Calculated properties

1. wurtzite ZnO (P63mc), Y on Zn's site, charge +1, no free-carrier scattering, 1e20 defects/cm³: HSE06 (partly with r2SCAN force constants) + T-matrix and Boltzmann transport (remark: the same calculation in r2SCAN missed its lab check on dopants that give free carriers; the defect's scattering is probably a little low) average phonon-defect scattering rate at 1.5 THz due to force-constant changes only 22 ns⁻¹, average phonon-defect scattering rate at 2 THz due to force-constant changes only 66 ns⁻¹, average phonon-defect scattering rate at 3 THz due to force-constant changes only 38 ns⁻¹, average phonon-defect scattering rate at 4 THz due to force-constant changes only 23 ns⁻¹
2. B1 magnesium monoxide, B replacing O, 1×10²⁰ cm⁻³ defects in the +3 charge state, B displaced on relaxation into an interstitial–vacancy-like pair, without phonon–carrier scattering: HSE06 (partly with r2SCAN force constants) + T-matrix and Boltzmann transport (remark: the same calculation in r2SCAN missed its lab check on dopants that give free carriers; the defect's scattering is probably a little low) average phonon-defect scattering rate at 2 THz due to force-constant changes only 9.4 ns⁻¹, average phonon-defect scattering rate at 3 THz due to force-constant changes only 47 ns⁻¹, average phonon-defect scattering rate at 4 THz due to force-constant changes only 160 ns⁻¹, average phonon-defect scattering rate at 6 THz due to force-constant changes only 240 ns⁻¹, average phonon-defect scattering rate at 8 THz due to force-constant changes only 230 ns⁻¹, average phonon-defect scattering rate at 12 THz due to force-constant changes only 270 ns⁻¹
3. β-gallium sesquioxide, Fe interstitial, defect conc. 1E20/cm3, q = +1, 3 unpaired e⁻, excl. free-carrier scattering: r2SCAN + T-matrix and Boltzmann transport (remark: this method missed its lab check on dopants that give free carriers; the defect's scattering is probably a little low; leaves out scattering by the defect's spin or reorientation; the longest shear waves are probably too slow; rough, as an atom is too loosely held to be harmonic) average phonon-defect scattering rate at 1 THz due to force-constant changes only 0.62 ns⁻¹
4. zinc-blende GeSi (F-43m), interstitial N, ordered model, charge -1, no free-carrier scattering, 1e20 defects/cm³: r2SCAN + T-matrix and Boltzmann transport (remark: this method missed its lab check on dopants that give free carriers; the real, disordered material conducts heat much less well) average phonon-defect scattering rate at 0.5 THz due to force-constant changes only 0.019 ns⁻¹, average phonon-defect scattering rate at 1 THz due to force-constant changes only 0.34 ns⁻¹, average phonon-defect scattering rate at 1.5 THz due to force-constant changes only 2.4 ns⁻¹, average phonon-defect scattering rate at 2 THz due to force-constant changes only 18 ns⁻¹, average phonon-defect scattering rate at 3 THz due to force-constant changes only 68 ns⁻¹, average phonon-defect scattering rate at 4 THz due to force-constant changes only 55 ns⁻¹